Simulation summary

1. the reaction PF2O* → PF2* + O* on Ru(0001): optB88-vdW//rev-vdW-DF2 (remark: the same calculation in rev-vdW-DF2 missed its lab check) forward barrier Ea,fwd, referenced to the adsorbed reactant 1.16 eV